Si0.75Ge0.25(001)/SiO2 interface with Si0.75Ge0.25 pseudomorphically strained to Si, Si dangling bond (backed by two Si and one Ge, a model of the Pb1 centre) with N in place of the Si near the interface, within Si0.75Ge0.25, 1.0 Å from interface no. 1 | HSE06 (remark: one site in one model; not checked against measurements) | passivation reaction energy (negative if exothermic) exchanging atoms with N2 molecules and Si (Fermi level at mid-gap of Si0.75Ge0.25) -1.49 eV